Calculated properties

ωB97X-D3(BJ) gives an intermediate along the protonolysis pathway RhF6(g) + CH3SH(g) → Rh(CH3S)F5(g) + HF(g) (S = 3/2, reacting bonds limited to Rh-F (old) and H-F (new)) a Rh–F distance (bond broken in the reaction) of 2.12 Å, a Mayer bond order of the Rh–F bond broken in the reaction of 0.37, a H–S distance (bond broken in the reaction) of 4.82 Å, a Mayer bond order of the H–S bond broken in the reaction of 0.00, a rhodium–sulfur distance for the bond that the reaction forms of 3.34 Å and a Rh–S Mayer BO (bond made in the reaction) of 0.02.
PBEsol ΔSCF on r²SCAN geometries gives N_P–O_P in cubic indium phosphide (F-43m, no. 216) (charge -1, atom: O with 3 In at 2.16 to 2.19 Å, part of the defect) (remark: such values missed their lab check; one k-point can split like atoms by about 0.3 eV) a ΔEB(O 1s) relative to O_P (q = +1) of -1.19 eV.
r²SCAN molecular dynamics predicts that one impact of a neutral 50 eV Ar atom on trimethylsilylated amorphous SiO2 (2.1 OSiMe3 and 2.1 OH per nm²) (normal incidence, impact parameters 1.65 Å to H (1.5 Å above the surface) and 0.92 Å to O (1.2 Å below), slab at 0 K, depth measured from the topmost host atom, positive inward) (remark: the total energy wasn't well conserved; one trajectory, not a mean; a learned potential made the glass) has a kinetic energy of the impinging particle at a simulation time of 0.8 fs of 50.01 eV, a kinetic energy of the impinging particle at a simulation time of 5 fs of 49.96 eV, a kinetic energy of the impinging particle at a simulation time of 9.2 fs of 49.68 eV, a kinetic energy of the impinging particle at a simulation time of 13.4 fs of 48.94 eV, a kinetic energy of the impinging particle at a simulation time of 17.6 fs of 48.05 eV and a kinetic energy of the impinging particle at a simulation time of 21.9 fs of 46.81 eV.
r²SCAN on HSE06 geometries predicts that Hf on Ge's site next to Hf on Ge's site in alpha-quartz GeO2 (P3121) (charge +1, spin 1/2, about C1 symmetry, nucleus: O with 2 Hf at 2.09 to 2.13 Å, with the most spin) (remark: a lower, rearranged state exists) has an eQV_zz/h at the ¹⁷O nucleus of -13.4 MHz and an integrated spin magnetization in the atom's Voronoi volume of 0.794 electrons.
r²SCAN gives one I atom captured by the N monovacancy in TiAlN2 (I4_1/amd, no. 141) (I surrounded by 3 Al, 3 Ti and 10 N) an I Bader charge of -0.85 e and a V_Bader(I) of 20.2 Å3.
rev-vdW-DF2 predicts that solid Ru(C10H18N2P)(C5Me5) (C10H18N2P has SMILES CC(C)(C)c1n[n-]c(C(C)(C)C)p1) (molecular crystal, SG C2/c, 4 f.u./primitive cell) has a mass per unit volume of 1.389 g cm⁻³ and a unique-axis cell parameter of 8.565 Å.
r²SCAN+rVV10//rev-vdW-DF2 predicts that the reaction RuCl4* + AlH3* → AlH3Cl* + RuCl3* on Al/Ru-terminated RuAl(110) (remark: the same calculation in rev-vdW-DF2 missed its lab check; only an estimate, as no saddle converged; the slab's lower magnetic state isn't used; further bonds break past the saddle) has a ΔE‡ from the separately adsorbed reactants of 1.10 eV.
PBEsol ΔSCF on r²SCAN+rVV10 geometries predicts that a C atom (in C12H31MoN4; bonded to N and 3 C; one of 2 alike) of reacted Mo(NtBu)2(NMe2)2 (turned into C12H31MoN4 (with H from the slab, on O)) on OH/H-terminated Si(100)-(2×1) (one of each per dimer, all OH on the same side of the dimer row) (coverage = 0.42/nm2) (remark: its lab check passed, but had no case like this; the surface is metastable, as it has a lower form; other products may be lower) has a C 1s binding energy (referenced to the vacuum level of the adsorbate-free surface, calibrated to one measured line) of 290.83 eV.
PBEsol predicts that polar orthorhombic (Pca21) HfO2 with La on 3.12% of the cation sites and H on 1.56% of the anion sites (stress-free, one SQS (Hf31LaO63H), homogeneous switching, polar layers become spacers and spacers become polar) (remark: the same calculation in r2SCAN+rVV10 missed its lab check; another path to the same state is lower; real films switch at far lower fields) has a forward intrinsic coercive field (maximum-slope estimate from the switching path) of 16.3 MV/cm and a homogeneous-switching coercive field from the path's steepest slope, backward of 14.5 MV/cm.
HISS gives a near-interface V_Ga at Al2O3/In0.5Ga0.5As(110) (5.0 Å into the In0.5Ga0.5As from interface 1, the upper (110) face of In0.5Ga0.5As against Al2O3, at a site bonded to 4 As, Fermi level at the VBM of In0.5Ga0.5As, against α-Ga) (remark: one site in one model; a hybrid's energy for a metal is a doubtful reference; not checked against measurements) an E^f (q = -1) of 4.21 eV.
LAK on r²SCAN geometries gives an O atom (bonded to 1 In, 1 Ga and 1 Zn; 3.78 Å from the defect) at an O vacancy (charge +2; the missing O was bonded to 1 In and 2 Ga; nearest metals Ga at 2.0 Å, In at 2.1 Å, In at 2.8 Å, Ga at 3.0 Å and Ga at 3.1 Å) in InGaZnO4 (amorphous, quench rate = 270 K/ps) (remark: such values missed their lab check; a learned potential made the glass) a ¹⁷O quadrupolar coupling constant C_Q of 5.34 MHz.
ωB97M-V/C-PCM//B3LYP-D4 gives the cleavage of the Si–O bond by HF in water for the Si(OH)F2-OSiH3 cluster model of SiO2 (no further explicit solvent waters, etchant at 1 M, associative pathway) (remark: this method missed its lab check) a ΔG of the reactant complex vs. separated reactants (25 °C) of 9.9 kJ/mol, a Gibbs free energy of the first transition state (Si-F bond formation and H transfer) relative to the separated reactants at 25 °C of 101.0 kJ/mol, a Gibbs energy change from the separated reactants to the first intermediate (adduct) at 25 °C of 6.8 kJ/mol, a relative free energy of the second transition structure (H transfer) at 25 °C, with the sum of the isolated reactants set to zero of 96.1 kJ/mol, a Gibbs free energy of the second intermediate (adduct) relative to the separated reactants at 25 °C of 21.0 kJ/mol and a G(product complex) − G(separated reactants) at 25 °C of 3.8 kJ/mol.
a collision-limit estimate on ωB97M-V//PBE0-D3(BJ) gives the gas-phase reaction Ga(SiH3)Cl2 → Ga(SiH3)Cl + Cl (remark: not checked against measurements) a log₁₀ of the upper-bound high-pressure-limit rate coefficient in s⁻¹ at 200 °C of -28.6, a log₁₀ of the upper-bound high-pressure-limit rate coefficient in s⁻¹ at 300 °C of -20.6 and a log₁₀ of the upper-bound high-pressure-limit rate coefficient in s⁻¹ at 400 °C of -15.0.
ωB97X-D3(BJ) gives RuH2(PF3)3 + Si2H6 → RuH2(SiH3)2(PF3)3 (gas phase, oxidative addition) (remark: an atom bridges the metal and another atom in the product; the path may end in a higher isomer of the product) a ΔSr(T = 298 K, P = 1 bar) of -186.7 J/(mol K) and a zero-point energy correction to the reaction enthalpy of 11.2 kJ/mol.
HSE06 gives a Mg_i center in GaAlSb2 (P-4m2, no. 115) (atomically ordered alloy, each species in equilibrium with its pure elemental phase) (remark: a lower state may be missing; not checked against measurements) a defect formation energy ΔHD,q (q = +2, EF = EV) of 0.07 eV.
HISS gives Sc on Si's site next to a vacancy of C in 4H-SiC (P63mc) (on the hexagonal site of C and the quasi-cubic site of Si, net spin 1 μB at charge 0 and 0 μB at charge -1) (remark: the spin is unsure; this method missed its lab check) an ε(0/-) − Ev of 2.40 eV and an Ec − ε(0/-) of 1.28 eV.
RPBE ΔSCF on r²SCAN+rVV10 geometries gives a surface Cu atom (bonded to 9 Cu, and to S of the adsorbate; 0.1 Å above the adsorbate-free surface's top heavy atom) beside intact adsorbed HexSH on pristine copper (111) substrate (coverage = 0.67/nm2) (remark: its lab check passed, but had no case like this) an EB(Cu 2p3/2) (EF = 0, calibrated to one experimental line) of 932.83 eV and an EB(Cu 2p3/2) − EB(substrate Cu 2p3/2) of 0.02 eV.
a mean-field microkinetic model on RPBE//rev-vdW-DF2 (worse than guessing on published processes) gives thermal ALD of Ru on Ru(10-15) from Ru(chd)(CO)3, then O2, then H2 (doses: 10 Pa for 2 s then 100 Pa for 10 s then 100 Pa for 10 s, with 5 s purges, chd: 1,3-cyclohexadiene) (remark: this model missed its lab check; every site acts as a step edge in the model; the precursor already loosens a ligand as it lands; the model has no sink for the precursor's carbon, so any that stays limits growth; no sign that the precursor is stable; saturation is unsure, as dense layers rebuild the surface) a maximum deposition temperature within the ALD window, scanned from 50 to 400 °C of 175 °C.
r²SCAN on r²SCAN+rVV10 geometries gives a surface O atom (bonded to H and 2 La, and to Zr of the adsorbate; level with the adsorbate-free surface's top heavy atom) beside the adsorbed product of the step O-H* + O-Zr(NEtMe)3* → (O)2Zr(NEtMe)2* + HNEtMe (earlier: Zr(NEtMe)4 binds at O-H and loses NEtMe as HNEtMe) on hydroxylated (0001) slab of hexagonal La2O3 (OH coverage: 10.0 nm⁻²) (coverage = 0.83/nm2) (remark: one of several forms of this termination; the surface is metastable, as it has a lower form; the product may have lower forms; a little less sure, as it converged slowly) an O Bader charge (core-hole state, incl. hole charge) of -0.84 e.
ωB97M-V//ωB97X-D3(BJ) gives the gas-phase dissociative ionization e⁻ + SeCl(OSiMe3) → SeCl + OSiMe3⁺ (rearranged) + 2 e⁻ (remark: not checked against measurements) a thermodynamic threshold (T = 0 K) of 8.76 eV.
DD-r²SCAN gives Ca_Al–Cu_i in α-aluminum oxide (R-3c, no. 167) (ground-state configuration in each charge state) (remark: the supercell may bias an open shell's anisotropy; not checked against measurements) a lowest diagonal component of the elastic dipole tensor in its principal axes, for charge state +1 and a Fermi level at the valence band edge (positive if it swells the crystal) of 32.9 eV, an elastic dipole tensor, middle principal component, q = +1, EF at VBM, positive if the defect expands the lattice of 35.0 eV and a largest principal value of the elastic dipole tensor in charge state +1 with the Fermi level at the VBM (positive for lattice expansion) of 50.3 eV.
B2GP-PLYP-D3(BJ)//ωB97X-D3(BJ) gives the gas-phase dissociative ionization e⁻ + Sc(OH)(OiPr)2 → Sc(OiPr)2 + OH⁺ + 2 e⁻ (remark: not checked against measurements) a thermodynamic threshold (T = 0 K) of 18.35 eV.
LAK ΔSCF on r²SCAN geometries predicts that an O atom (neighbours Ga at 1.80 Å (which has 4 O), In at 2.04 Å (5 O), In at 2.13 Å (4 O); 2.54 Å from the defect) at interstitial H (charge -1; as H on metal; nearest metals Zn at 1.8 Å, In at 1.9 Å, Ga at 2.6 Å, Ga at 3.0 Å and In at 3.0 Å) in amorphous oxide with a metal composition of In:Ga:Zn = 3:2:1 (remark: not checked against measurements; a learned potential made the glass; usually not the lowest form at this charge; without the cell's charged background, about 0.2 eV higher per unit of positive charge) has an O 1s core-level shift (CLS) from the mean O binding energy in the pristine film of -0.12 eV.
rev-vdW-DF2 gives an ordered monolayer of the alcohol C10H5F17O (R-OH → RO* + ½ H2, R = 1H,1H,2H,2H-perfluorodecyl) on pristine (111) facet of Pt (Γ = 3 molecules nm⁻², 1/cell) (remark: this kind of calculation missed its lab check) a ML thickness (top atom of uncoated substrate to top atom of film, leaving out H) of 12.1 Å.